Simulation summary

Calculations on N_O with added H near the a-HfO2/a-In3GaZn2O8 interface (distance from interface 1 into the amorphous In3GaZn2O8: 6.4 Å) with hybrid DFT (HSE06) (remark: one site in one model; not checked against measurements) yield an energy released on binding a free H atom, with the defect in charge state 0 both before and after of 4.21 eV and an energy released on binding a free H atom, with the Fermi level at the conduction-band minimum of amorphous In3GaZn2O8 of 3.68 eV.

Calculations on ruthenium impurity at the Σ5 (310)[001] symmetric tilt boundary in fcc copper (replacing Cu, 2.47 solute atoms per nm²) with DFT (PBEsol) (remark: the functionals differ on the solute's moment) yield a moment on the Ru solute atom of 0.00 μB.

Calculations on N_i diffusion in W (path: the lowest for long-range travel) with DFT (PBEsol) (remark: this method missed its lab check) yield an activation energy for migration under hydrostatic strain, volume change -1.5% of 0.841 eV, an activation energy for migration under hydrostatic strain, volume change +1.5% of 0.747 eV, an activation energy for migration in the most favorable orientation, (110) biaxial strain of -2% of 0.884 eV, an activation energy for migration in the most favorable orientation, (110) biaxial strain of +2% of 0.878 eV, a minimum hopping barrier among orientations at ε = -1% under uniaxial stress σ ∥ [100] of 0.832 eV and a minimum hopping barrier among orientations at ε = +1% under uniaxial stress σ ∥ [100] of 0.935 eV.

Calculations on gaseous SbCl2I (name: dichloroiodoantimony) with PBE0-D3(BJ)//ωB97X-D3(BJ) (remark: not checked against measurements; probably a little low, as the bonds to iodine come out too short) yield a vertical electron affinity (VEA) of 0.73 eV and a vertical detachment energy of the anion of 3.57 eV.